Calculated properties

Compound & Symmetry & System & Method & Average DOS within approximately ±0.2 eV of the Fermi level [states/eV per atom] \\
\hline
BaAgGaGe2 & #119 & - & HSE & 0.206 \\
Y3Au2Ag3(10-10) & #189 & 12.8 Å slab & TM & 0.833 \\